Calculated properties

Formula & Case & Functional & Remark & Mean cation Bader charge Q_B in cation layer 7 from the higher-vacuum-level side [e] & Mean cation Bader charge Q_B in cation layer 8 from the higher-vacuum-level side [e] \\
\hline
slab model of the tetragonal Hf0.5Zr0.5O2 (112) surface (P42/nmc, free-standing, 8 cation layers) & indexing cell: 3.6 × 3.6 × 5.2 Å, cation order: alternating Hf/Zr planes, H2O coverage: 2 per 37 Å² cell on each face & r2SCAN+rVV10 & not checked against measurements; it may have no barrier to the lower form; sensitive to the arrangement of H; only metastable & 2.66 & 2.68 \\